First-principles data

HSE06 hybrid DFT gives a Sr_Ga center in β-gallium(III) oxide (C2/m) (charge +2, spin 3/2, on the Ga site with 6 O at a mean 2.00 Å, about Cs symmetry) (remark: a lower, rearranged state exists; a state with opposed spins is lower; the ground state is unsure) a spin population summed over all Ga atoms of -0.05 electrons, a spin population summed over all O atoms of 3.04 electrons and a spin population summed over all Sr atoms of 0.02 electrons.